Simulation summary

crystal	case	functional	remark	result
Mn2CoO6	point defect Fe_Mn in a sheet, 16.7% Fe-doped	PBEsol	not the ground state	vertical distance between the top and bottom atoms 1.925 Å; ⟨d_NN⟩ (dopant site, 6-fold coordination) 1.859 Å; per-atom area change ΔA/A_0 -0.123 %
Sb6STe8	point defect V_Sb⁰ (site 3 of 3) in a sheet, 30-atom supercell	r2SCAN	-	vertical distance between the top and bottom atoms 7.593 Å; mean radial shift ⟨Δr⟩ of the defect's first neighbours (negative if inward) 0.020 Å; largest host-atom relaxation distance 0.343 Å